Ti4Ni2O (Fd-3m), neutral O vacancy, O-rich by DFT (r2SCAN) → formation energy 6.34 eV
hexagonal WSi2, Ga-on-Si substitution, at the chemical potential limit most favorable to the defect by r2SCAN with HSE06 band edges (remark: Its formation energy is below zero at every Fermi level, so either the crystal takes up this defect in bulk, or a competing phase that would limit it isn't listed) → midgap formation energy -0.36 eV
orthorhombic Sn2Ti3O10 (010) surface (Cmm2), outermost layer 5 O, subsurface Ti6Sn4O10, from the bulk band edges by DFT (r2SCAN) → E_vac − E_CBM 5.21 eV
monoclinic BeZnSe2 (010) surface (Cm), outermost layer BeZnSe2, subsurface BeZnSe2 by DFT (r2SCAN) → calculated surface band gap 2.77 eV
TiNbSn (Cmcm), (001) surface, ending in TiNbSn over TiNbSn by DFT (r2SCAN) → Δz of surface Ti (positive away from the slab center) -0.10 angstrom, Δz of surface Nb (positive away from the slab center) -0.14 angstrom, Δz of surface Sn (positive away from the slab center) 0.17 angstrom
alpha-HIO3 (101) surface, outermost layer O, subsurface O by r2SCAN+rVV10 → Δz of surface O (positive away from the slab center) 0.00 angstrom
wurtzite AlN (P63mc), Cr-on-Al substitution by r2SCAN with HSE06 band edges → FWHM at 300 K of the luminescence from hole capture by a centre of charge 0 0.62 eV
monoclinic HfO2, interstitial Ti (Ti_i) diffusion, q = +2 by DFT (r2SCAN) (remark: If the spin changes on the way, to 2 unpaired electrons, the barrier in r2SCAN could be as low as 2.66 eV; If the spin changes on the way, to 2 unpaired electrons, the barrier in HSE06 could be as low as 2.61 eV) → [1 0 1] migration barrier 2.81 eV, three-dimensional diffusion barrier (upper limit) 3.05 eV